Q: What does r²SCAN+rVV10 give for CsCl-type NdZn(100) deposited on tetragonal BaTiO3(100) (remark: this method failed a lab check: work of separation)?
A: The ideal work of separation is 2.98 J m⁻².

Q: What does HSE06 + SOC give for GaAs1−xSbx (x = 0.125)/AlAs, strained to GaAs (001)?
A: The CBO (AlAs relative to GaAs0.875Sb0.125) is 0.112 eV, the VBO (GaAs0.875Sb0.125 relative to AlAs) is 0.802 eV, the computed bandgap of GaAs0.875Sb0.125 is 1.06 eV and the computed bandgap of AlAs is 1.97 eV.

Q: What does r²SCAN+rVV10 give for tetragonal BaSe3(100) deposited on orthorhombic Ag3PS4(010)?
A: The ideal work of separation is 0.478 J m⁻², the closest atomic contact across the interface is 2.65 angstrom and the interfacial dipole energy is -0.290 eV.

Q: What does DFT (r2SCAN) give for K/AlGaSb2(001)?
A: The γ_int is -0.584 J m⁻².